Simulation summary

Q: What does DFT (r2SCAN) give for ordered Zr₀.₂₅Ti₀.₇₅O₂ [Cm, #8] (under 10 GPa) (remark: doubtful)?
A: The hole eff. mass (directional harmonic avg.) is 3.449 m₀.

Q: What does DFT (LDA) give for ordered Ga₀.₂Al₀.₈P [Imm2, #44] (+1% uniaxial deformation along [010], cell otherwise fixed)?
A: The hole eff. mass (directional harmonic avg.) is 0.305 m₀.

Q: What does DFT-PBE give for Y₂TaNbO₈ [C2, #5]?
A: The hole eff. mass (directional harmonic avg.) is 1.870 m₀.

Task: estimate the revTPSS result for Pb3Zn2S3Se2 [R3m].
Answer: hole eff. mass (directional harmonic avg.) 0.668 m₀

Task: estimate the rev-vdW-DF2 result for ZnSnO₃ [R3c, #161] (-3.6% equibiaxial strain in (0001)).
Answer: hole eff. mass (directional harmonic avg.) 1.729 m₀, strain energy per atom 29.96 meV per atom and mean in-plane stress σ∥ (positive = tensile) -12.52 GPa

Q: What does rVV10 give for GaBP₂ [P-6m2, #187] (remark: doubtful: the gap is so narrow that the bands may be inverted)?
A: The hole eff. mass (directional harmonic avg.) is 0.672 m₀.

Task: estimate the PW91 result for ZnBeSeTe [P3m1, #156].
Answer: hole eff. mass (directional harmonic avg.) 0.325 m₀

Q: What does DFT (r2SCAN) give for antifluorite Li2Se [Fm-3m]?
A: The hole eff. mass (directional harmonic avg.) is 0.616 m₀.

Q: What does DFT (LDA) give for ordered W₀.₇₅Mo₀.₂₅S₂ [Imm2, #44]?
A: The hole eff. mass (directional harmonic avg.) is 0.646 m₀.

Task: estimate the DFT-PBEsol result for Ga₃AlSbPAs₂ [Pm, #6] (+0.75% equibiaxial strain in (001)) (remark: doubtful).
Answer: hole eff. mass (directional harmonic avg.) 0.290 m₀

Q: What does GFN1-xTB (tight binding) give for W4SeS7 [Cm]?
A: The hole eff. mass (directional harmonic avg.) is 0.676 m₀.

Task: estimate the PBEsol+D3(BJ) result for β-Si₃N₄.
Answer: hole eff. mass (directional harmonic avg.) 1.000 m₀

Task: estimate the DFT-PBE result for Sc3Ga2AlN6 [Cm] (+0.8% biaxial strain in the (100) plane).
Answer: hole eff. mass (directional harmonic avg.) 0.824 m₀, strain energy per atom 1.545 meV per atom and mean in-plane stress σ∥ (positive = tensile) 2.398 GPa

Q: What does PBE+U give for TiSiO₄ [P4₁22, #91] (remark: doubtful)?
A: The hole eff. mass (directional harmonic avg.) is 1.510 m₀.

Task: estimate the DFT (LDA) result for GeS₂-II (-1.5% equibiaxial strain in (110)).
Answer: hole eff. mass (directional harmonic avg.) 0.510 m₀, strain energy per atom 1.840 meV per atom and mean in-plane stress σ∥ (positive = tensile) -0.931 GPa

Q: What does DFT-PBE give for Ca5As3H [P63/mcm] (+1% biaxial strain in the (0001) plane)?
A: The hole eff. mass (directional harmonic avg.) is 0.201 m₀, the strain energy per atom is 1.808 meV per atom and the mean in-plane stress σ∥ (positive = tensile) is 1.286 GPa.